Simulation summary

Task: estimate the hybrid DFT (HSE06) result for orthorhombic Ba2YScO5 [Cmc21].
Answer: calculated min. direct gap 4.72 eV and calculated band-gap energy (incl. SOC) 4.67 eV

Q: What does DFT (r2SCAN) give for orthorhombic Mg2NiPt [Cmmm]?
A: The average Bader charge of Mg is 1.59 e, the average Bader charge of Ni is -1.11 e and the average Bader charge of Pt is -2.08 e.

Task: estimate the r2SCAN+rVV10 result for orthorhombic BaMgSe2 [Pnma].
Answer: number of electrons in occupied 5p states per Ba atom 6.0, normalized first moment of the occupied Ba 5p projected density of states about the VBM -12.49 eV, number of electrons in occupied 4p states per Se atom 5.4 and normalized first moment of the occupied Se 4p projected density of states about the VBM -1.84 eV

Q: What does hybrid DFT (HSE06) give for monoclinic FeCrV2O8 [C2/m]?
A: The calculated VBM–CBM gap is 3.02 eV.

Task: estimate the DFT (r2SCAN) result for orthorhombic CaZn2Al4 [Cmmm].
Answer: shear modulus G 30.4 GPa, Young's modulus (Y) 80.0 GPa, Poisson's ratio ν 0.31, mass density 3.62 g/cm3, incompressibility K 71.4 GPa and universal elastic anisotropy index 0.72

Task: estimate the r2SCAN+rVV10 result for orthorhombic CoTa4Te4 [Pbam].
Answer: incompressibility K 22.4 GPa

Task: estimate the DFT (r2SCAN) result for monoclinic Sr3Zn2Ge2 [C2/m].
Answer: L* 73, CIELAB a* (+ red, − green) -1, CIELAB b* (+ yellow, − blue) 4 and colour coordinate C* (CIELAB) 4

Q: What does r2SCAN+rVV10 give for orthorhombic K3FeAs2 [Ibam]?
A: The E_above_hull is 32 meV atom⁻¹, the crystal binding energy relative to isolated atoms is 2.74 eV/atom and the mass density is 3.02 g/cm3.